DFT results

According to MACE-MPA-0 (machine-learned potential), B2 FeSi has a volume of 10.2 Å³/atom.